{"formula": "C on Si's site with added F near the interface of nitrided SiO2 on the polar faces of 4H-SiC", "case": "5.8 Å into 4H-SiC from interface 1, Si face (0001) of 4H-SiC against nitrided SiO₂", "xc": "TASK", "remark": "one site in one model; a metastable level in HSE06; the same calculation in HSE06 missed its lab check", "(+1/0) charge transition level above the VBM of 4H-SiC [eV]": 1.83, "(0/-1) charge transition level above the VBM of 4H-SiC [eV]": 1.33}